DFT results

[r2SCAN meta-GGA] underdense amorphous InGaZnO₄ of density 5.24 g/cm³, O atom (neighbours Ga at 1.80 Å (which has 4 O), Zn at 1.93 Å (4 O), Zn at 1.93 Å (4 O); 2.57 Å from the defect) at an O vacancy holding one H (charge +1; as H on metal; the missing O was bonded to 1 Ga and 2 Zn; nearest metals Ga at 1.6 Å, Zn at 2.0 Å, Zn at 2.1 Å, Zn at 3.4 Å and Ga at 3.6 Å) (remark: not checked against measurements; a learned potential made the glass; without the cell's charged background, about 0.2 eV higher per unit of positive charge; with the core hole its sign may differ): initial-state O 1s binding-energy shift (relative to its element's mean in the defect-free film) = 0.09 eV, initial-state O 1s binding-energy shift (relative to the same atom without the defect) = 0.45 eV
[r2SCAN meta-GGA] amorphous In-Ga-Zn oxide (In:Ga:Zn = 1:1:2), O atom (bonded to 2 In and 1 Zn; 3.00 Å from the defect) at an O vacancy (charge 0; the missing O was bonded to 1 In and 2 Zn; nearest metals In at 1.8 Å, Zn at 1.8 Å, Zn at 2.2 Å, Zn at 2.8 Å and In at 3.4 Å) (remark: not checked against measurements; a learned potential made the glass; with the core hole its sign may differ): initial-state O 1s binding-energy shift (relative to its element's mean in the defect-free film) = -0.56 eV, initial-state O 1s binding-energy shift (relative to the same atom without the defect) = -0.13 eV
[r2SCAN meta-GGA] amorphous InGaZnO_x (In/Ga/Zn molar ratio 4/1/1), O atom (bonded to 3 In and 1 Ga; 3.85 Å from the defect) at interstitial H (charge -1; as a hydroxyl; nearest metals Zn at 2.3 Å, Ga at 2.5 Å, In at 2.5 Å, Zn at 2.7 Å and Ga at 2.8 Å) (remark: not checked against measurements; a learned potential made the glass; it may ionize in a larger cell; metals trap two of the electrons, and in HSE06 such forms are almost never as stable as charge +1; without the cell's charged background, about 0.2 eV higher per unit of positive charge; with the core hole its sign may differ): initial-state O 1s binding-energy shift (relative to its element's mean in the defect-free film) = 0.36 eV, initial-state O 1s binding-energy shift (relative to the same atom without the defect) = -0.02 eV